formula & symmetry & system & functional & remark & result \\
\hline
manganese nickel sulfide (Mn5NiS8) & #119 & Co_{Mn} defect (6-fold site), 1 in 10 & optB88-vdW & doubtful: it includes the strain energy of another functional's geometry & substitutional energy 0.5 eV \\
barium tungsten nitride (BaWN3) & #12 & (010) slab, 3.9 Å film & HSE06 & - & surface formation energy 0.7 J/m2 \\